Calculations on a Ta substitutional on Ga (Ta_Ga) in ordered Ga0.5Al0.5Sb (space group P-4m2) (ordered alloy) with DD-RSH-CAM yield a zero phonon line (electron capture at charge +1) of 0.98 eV, a relaxation energy (electron capture at charge +1) of 0.08 eV, an emission peak if radiative (electron capture at charge +1) of 0.90 eV and an emission width at 300 K (electron capture at charge +1) of 0.15 eV.
With PBEsol on r2SCAN geometries, we obtain for dissolved Re in W2C (space group P-31m) (rich limits set by the pure elements or spontaneous vacancies, ignoring other compounds) (remark: the same calculation in r2SCAN missed its lab check) an equilibrium activation energy of diffusion by W vacancies, from its most stable site (W-rich) of 4.42 eV and an equilibrium activation energy of diffusion by W vacancies, from its most stable site (C-rich) of 4.32 eV.
With DD-PBE0 on HSE06 geometries, we obtain for a Ti substitutional on Hf (Ti_Hf) in zircon-type HfSiO4 (charge -1, spin 1/2, about D2d symmetry, nucleus: Si with 4 O at 1.61 to 1.63 Å, 3.6 Å from the atom with the most spin, mean of 4 alike) (remark: the isotropic part lacks core polarization) an isotropic ²⁹Si hyperfine coupling a of 0.88 MHz and an axial ²⁹Si hyperfine coupling b (A∥ = a + 2b) of 0.26 MHz.
Calculations on SiH2Cl2* → SiHCl2* + H* on a RuSi(110) slab (CsCl type, Ru/Si-terminated) with a preadsorbed Si coverage of 14.4 nm⁻² (simulation cell of 0.97 nm² in the surface plane) with harmonic transition-state theory on optB88-vdW//rev-vdW-DF2 (remark: the same calculation in rev-vdW-DF2 missed its lab check on clean surfaces' barriers) yield a log10 of the forward rate constant in s⁻¹ (200 °C) of 4.7, a log10 of the forward rate constant in s⁻¹ (300 °C) of 5.9, a log10 of the forward rate constant in s⁻¹ (400 °C) of 6.9 and a log10 of the reaction probability per collision from the gas (300 °C) of -6.0.
With r2SCAN+rVV10, we obtain for 1T-HfSe2 monolayer, free-standing, with adjacent upper-face and lower-face Se vacancies at minimum separation and one Sc atom (at the site where it adsorbs) a Bader charge of Sc of 1.06 e, a shortest Sc-Se distance of 2.58 Å and a shortest Sc-Hf distance of 3.04 Å.
With r2SCAN+rVV10, we obtain for the reaction Si-CH3 + H2S → Si-SH + CH4 of one molecule with one Si-CH3 bond in porous organosilica glass (SiCOH) with Me/Si = 2/3 (simulation cell: Si27C18O45H54) (attack on Si bonded to 3 O and 1 C, cleaving one typical 1.84 Å bond to C that carries 3 H and 1 Si, at 110°, 111° and 111° to that bond) (remark: barely checked against measurements; the glass is a bond-switching model; probably about 0.2 eV too low, to judge by coupled cluster on molecules) a transition-state energy (relative to the free gas and the empty glass) of 2.20 eV and an activation barrier (from the molecule's lowest state beside the bond) of 2.56 eV.
Calculations on the reaction SiH3N(CH3)2* → N(CH3)2* + SiH3* on Si-terminated NbSi2(10-12) precovered with 16.3 F per nm² (1.53 nm² cell) with optB88-vdW//rev-vdW-DF2 (remark: the same calculation in rev-vdW-DF2 missed its lab check on clean surfaces' barriers; the surface itself rearranges; it may split as it lands; the layer has a lower arrangement that the search missed; a structure isn't fully relaxed; the layer rearranges into a higher form than its reference, and a lower one may exist; may include a further rebuilding of the surface; the barrier may be too low, as DFT didn't follow the whole path) yield an activation barrier from the adsorbed reactant of 2.37 eV.
With PBEsol ΔSCF on r2SCAN+rVV10 geometries, we obtain for an N atom (in a molecule with no bond to the surface; bonded to 3 C and Al) of intact adsorbed AlH3(NMe3) on low-cristobalite SiO2 (101) facet terminated by single silanols at 4.9/nm² (adsorbed at an areal density of 0.61/nm²) (remark: its lab check passed, but had no case like this) a core-level N 1s binding energy (from the vacuum level of the adsorbate-free surface, calibrated to one measured line) of 406.86 eV.
Calculations on In diffusion along the coincidence interface of Cu(111) with Ti-terminated TiN(111) (matched at 4:3 surface cells, rotated by 30°, TiN strained by -2.4% and -2.4%) with GGA-PBEsol (remark: the same calculation in r2SCAN missed its lab check; an idealized interface) yield a migration barrier of the pair of substitutional In and a vacancy on Cu sites (along [-101]) of 0.78 eV.
With r²SCAN, we obtain for AlAs (F-43m) with Cd on 3.12% of the Al sites (6.8×10²⁰ cm⁻³) (periodic array of neutral dopants, at the undoped r2SCAN lattice, no spin-orbit coupling) (remark: the same calculation in HSE06 missed its lab check) an optical effective mass (undoped host with as many holes in rigid bands) of 0.552 m_e and a unscreened plasma energy (undoped host with as many holes in rigid bands) of 1.31 eV.
With HSE, we obtain for N on O's site next to P on Si's site in ZrSiO4 (space group I41/amd) (charge +1, spin 1/2, about Cs symmetry, nucleus: Zr with 7 O at 2.12 to 2.42 Å and 1 N at 2.33 Å, 2.33 Å from the atom with the most spin) (remark: the isotropic part is numerically unsure by about 3 MHz; the isotropic part lacks core polarization) a principal ⁹¹Zr hyperfine value (smallest in size) of 7.39 MHz, a principal ⁹¹Zr hyperfine value (middle in size) of 7.81 MHz and a principal ⁹¹Zr hyperfine value (largest in size) of 8.96 MHz.
With HISS, we obtain for Si on Hf's site next to a vacancy of O in monoclinic HfO2 (space group P21/c) (on the O site with 3 Hf neighbours at a mean 2.08 Å, net spin 0 μB at charge -2 and 1 μB at charge -3, in a metastable form at charge -3) (remark: a lower electronic state was found; it has rearranged away from the named sites; one charge is never the lowest (negative U); such values missed their lab check) a vertical photoionization energy (electron release from charge -3) of 1.57 eV.